Simulation summary

We ran r2SCAN on O5Ta2 (Cmmm, orthorhombic) (+4.5% shear, axes [001] and [100]) and found that its mean distance to the nearest neighbour is 1.933 Å, its shortest distance from O to its first shell of neighbours is 1.899 Å and its longest distance from O to its first shell of neighbours is 2.203 Å. When Cs2AsBr5 (I4mm) is calculated with PBEsol, the mean electronic relative permittivity is 3.535, the long-wavelength refractive index (mean over directions) is 1.880 and the birefringence (extraordinary less ordinary index) is -0.180. We ran r2SCAN on AlPt5 (P-62m, hexagonal) and found that its density of states within about 0.2 eV of the Fermi level is 0.887 states/eV per atom. We ran LDA on CsNa2S3SbSe (Cm, monoclinic) and found that its calculated band gap is 1.93 eV. When Hf3CuAl3Si2 (P-62m) is calculated with r2SCAN, the energy of formation is -0.57 eV per atom. We ran PBEsol on Mn2IrGe (P4/mmm) (remark: without LO-TO splitting) and found that its top optical phonon is 286 cm⁻¹. We ran PET-OMat-S (machine-learned potential) on BeCd4S2Se3 (R3m, rhombohedral) and found that its volume is 25.9 Å³ per atom. We ran PET-OMat-S (machine-learned potential) on InKTe2 (I-4m2, tetragonal) and found that its energy of formation is -0.67 eV per atom. When IrTa2W2 (I4/mmm, tetragonal) is calculated with LDA (VWN), the density of states within about 0.2 eV of the Fermi level is 0.769 states/eV per atom. When CuIn2Pt3 (P-3m1, trigonal) (in the Pt3Ag2Cu lattice) is calculated with r2SCAN, the resistivity from phonons at 300 K (in the basal plane) is 11.49 μΩ cm, the resistivity from phonons at 300 K (along c) is 10.59 μΩ cm, the electron-phonon coupling constant λ is 0.428 and the electrons' mean free path at 300 K is 9.227 nm. When K2Li2ThS4 (C2/m) is calculated with r2SCAN, the lowest optical phonon at the zone centre (negative if imaginary) is 71.51 cm⁻¹, the mean electronic relative permittivity is 4.036 and the long-wavelength refractive index (mean over directions) is 2.009. We ran r2SCAN on OP4Pd2S11 (P2, monoclinic) and found that its energy of formation is -0.39 eV per atom. We ran PBEsol on Cs2SiCl4Br2 (I4/mmm) (remark: doubtful) and found that its hole mass (harmonic mean over directions) is 1.476 m_e. When Ti2PdTe3Se3 (R3) is calculated with r2SCAN (remark: doubtful: it includes the strain energy of another functional's geometry), the energy of formation is -0.80 eV per atom. When BiTi3 (Pm-3n, cubic) is calculated with r2SCAN, the density of states within about 0.2 eV of the Fermi level is 1.718 states/eV per atom. When BiGaO3 (Pmc21, orthorhombic) is calculated with HSE06, the volume is 12.9 Å³ per atom.